Simulation summary

Si at the Σ3(110) twist GB in bcc W, 1.17 solute atoms/nm² by PBEsol (remark: the same calculation in r2SCAN missed its lab check) -> segregation energy from its most stable site in bulk W (negative if bound) (most stable site) -0.27 eV